4H-SiC (P63mc), P on Si's site next to interstitial C, 4H polytype, charge +1, spin 1, on the hexagonal site of Si, about Cs symmetry, nucleus: C with 4 Si at 1.84 to 1.90 Å, 3.67 Å from the atom with the most spin, mean of 2 alike by DD-PBE0 on HSE06 geometries → isotropic ¹³C hyperfine coupling a 13.6 MHz, axial ¹³C hyperfine coupling b (A∥ = a + 2b) 1.70 MHz, net spin on the atom (in its Voronoi cell) 0.033 electrons
C (Fd3̄m), F_C, charge 0, spin 3/2, about C3v symmetry, nucleus: C with 4 C at 1.54 to 1.55 Å, 2.53 Å from the atom with the most spin, mean of 3 alike by DD-PBE0 on HSE06 geometries (remark: a state with opposed spins is lower; not HSE06's ground state) → isotropic ¹³C hyperfine coupling a 4.74 MHz, axial ¹³C hyperfine coupling b (A∥ = a + 2b) -0.40 MHz, net spin on the atom (in its Voronoi cell) 0.018 electrons